{"compound": "Ca4Se3", "space_group": "#166", "method": "HSE06", "formation energy [eV/atom]": -1.85}
{"compound": "Au3AsSe3", "space_group": "#161", "method": "LAK", "remark": "doubtful: it includes the strain energy of another functional's geometry", "formation energy [eV/atom]": -0.17}
{"compound": "Ta5In2C3", "space_group": "R-3m", "method": "PBEsol", "formation energy [eV/atom]": -0.51}
{"compound": "Ta3Hf2Si4", "space_group": "#14", "method": "PBEsol", "formation energy [eV/atom]": -0.83}